Computed values

According to a mean-field microkinetic model on optB88-vdW//rev-vdW-DF2 (worse than guessing on published processes), thermal ALD of Ir on Ir(111) from IrCl(CO)3, then HCHO (doses: 10 Pa for 2 s then 100 Pa for 10 s, with 5 s purges) (remark: this model missed its lab check; the model has no sink for the precursor's carbon, so any that stays limits growth; no growth of Ir, with solid C favoured; that may be false, as this functional puts deposition too far uphill) has a net areal density of Ir atoms added per cycle at 100 °C of 0.038 atoms/nm².